When zinc incorporated on the titanium sublattice in rhombohedral BaTiO$_3$ (R3m) is calculated with DD-RSH-CAM, the highest stable charge state is 2 e and the lowest stable defect charge state is -2 e.

We ran RPBE//r²SCAN+rVV10 on the ligand transfer O* + PCl3 → O-PCl2* + Cl*, which hands Cl to a top Ti atom (originally bonded to 5 O) on clean rutile TiO$_2$(110) surface (A = 1.15 nm² per surface cell) (remark: not checked against measurements; its electronic state is in doubt; sensitive to the slab's thickness; the surface has already gained unpaired spins) and found that its adsorption energy before reaction (negative if bound) is 1.27 eV.

When the reaction Hf(SCH3)4* → Hf vacancy + Hf(SCH3)4(g) at a top Hf atom (originally bonded to 4 O and 3 Cl) on Cl-terminated m-HfO$_2$($\bar{1}$11) (9.2 Cl nm⁻²) (A = 1.31 nm² per surface cell) is calculated with r²SCAN+rVV10 (remark: not checked against measurements; includes the strain of a crowded layer; may include a rearrangement of the surface), the desorption energy of the volatile etch product is 2.96 eV.

When an ordered monolayer of the carboxylic acid C7H6O2 (R-COOH → RCOO* + H*, R = phenyl, H* on a surface anion) on clean MgO(100) surface (grafting density 3.25 molecules/nm², 2 per simulation cell) is calculated with rev-vdW-DF2 (remark: this kind of calculation missed its lab check; such changes were mostly too negative), the coating-induced vacuum level shift without band bending is 0.45 eV.

When an O atom (bonded to 1 In, 1 Ga and 1 Zn; 3.77 Å from the defect) at an O vacancy (charge +2; the missing O was bonded to 1 In, 1 Ga and 1 Zn; nearest metals Ga at 2.1 Å, Zn at 2.1 Å, In at 2.2 Å, Ga at 3.1 Å and Ga at 3.3 Å) in a-In–Ga–Zn–O with cation ratio In:Ga:Zn = 3:2:1 is calculated with r²SCAN (remark: not checked against measurements; a learned potential made the glass; without the cell's charged background, about 0.2 eV higher per unit of positive charge; with the core hole its sign may differ), the initial-state ΔBE(O 1s) vs. the O mean in the defect-free film is 0.25 eV and the defect-induced initial-state shift in the O 1s binding energy of the same atom is -0.15 eV.

We ran transition-state theory on r²SCAN+rVV10 on the reaction Ta-O + H2S → Ta-SH + H-O of one molecule with one Ta-O bond in Ta$_2$O$_5$ with an amorphous structure (breaking one 2.01 Å bond, chosen for its low saddle-point energy, between an attacked Ta with 5 O ligands and a leaving O linking 3 Ta at 100° and 141° to the bond) (remark: not checked against measurements; a learned potential made the glass; may be several orders of magnitude too high; the search is unsure in glasses with a metal; rough, as the saddle's unstable mode wasn't resolved; the attacked bond doesn't fully break; the product is barely a minimum; no tunnelling or back reaction) and found that its log10 of the reaction rate constant k in s⁻¹ at 25 °C, starting from the molecular precursor state beside the bond is 0.6 and its lg r at 25 °C (reaction frequency r per bond in s⁻¹, gas uptake equilibrated at 1 bar) is -8.3.

When an O atom (bonded to 3 Ga and 1 Zn; to 2 Ga and 1 Zn without the defect; 2.54 Å from the defect) at an O vacancy with one H 2.0 Å away (charge -1; as H on metal; the missing O was bonded to 3 Ga; the metals nearest to the vacant site are Ga at 1.2 Å, Ga at 1.5 Å, Ga at 2.9 Å, Ga at 3.3 Å and Ga at 3.5 Å) in amorphous Ga-Zn-O with Ga:Zn = 5:1 is calculated with r²SCAN (remark: not checked against measurements; a learned potential made the glass; metals trap two of the electrons; includes a lasting rearrangement of the glass; without the cell's charged background, about 0.2 eV higher per unit of positive charge; with the core hole its sign may differ), the initial-state ΔBE(O 1s) vs. the O mean in the defect-free film is 0.41 eV and the defect-induced initial-state shift in the O 1s binding energy of the same atom is 0.95 eV.

We ran rev-vdW-DF2 on CH$_3$CH(CH$_3$)OH* → CH$_3$CH(CH$_2$)OH* + H* on Ru(0001) with 3.1 nm⁻² of preadsorbed N,N'-dimethylacetamidinate (1.59 nm² cell, Me-amd: N,N'-dimethylacetamidinate) (remark: the barrier may be too high, as the path starts above the reactants' lowest state) and found that its C-H bond length in the transition state (breaking bond) is 1.55 angstrom, its imaginary frequency of the transition state (magnitude, rigid slab) is 850 1/cm, its net atomic Bader charges summed over the adsorbate in the transition state is -0.31 e and its ΔE$_{ZPE}$‡ for the forward reaction is -0.16 eV.